According to r2SCAN meta-GGA, the (01-11) surface of trigonal sodium strontium copper phosphide (NaSr17Cu18P18) (space group P-3m1) has a specific surface energy of 1.00 J m-2.
At the r²SCAN+rVV10 level, a tetragonal Ag2MgGeSe4(101) slab (space group I-4) shows a specific surface energy of 0.48 J m-2.
According to r2SCAN meta-GGA, the (211) surface of orthorhombic titanium tungsten boride (TiW3B4) (space group Amm2) has a specific surface energy of 2.76 J m-2.
At the r²SCAN+rVV10 level, the (212) surface of tetragonal RuAl3 intermetallic (space group P42/mnm) (remark: may be polar) shows a specific surface energy of 1.99 J m-2.